Calculated properties

Within CCSD(T)-corrected RPA+rSE//r2SCAN+rVV10, HF/Si(100)-(2×1)-Cl (one Cl bonded to each dimer atom) (coverage 0.85 per nm², intact) (remark: not checked against measurements) is found to have an adsorption energy, negative when adsorption is favourable of -0.18 eV. SiMe3(NMe2) adsorbed on bare rutile SnO2(110) (coverage 0.78 per nm², intact) was studied in ωB97M-V//r2SCAN+rVV10 (remark: not checked against measurements; depends on the slab's thickness; at best metastable, as a reacted form is lower in r2SCAN+rVV10), where its adsorption energy, negative when adsorption is favourable equals -1.95 eV.